At the r²SCAN level, CaZn2AsP (Pnma) shows a volume of 19.8 Å³/atom. According to r²SCAN+D4, aluminum oxyiodide (Pmmn) has a magnetic moment of 0.00 μB/atom.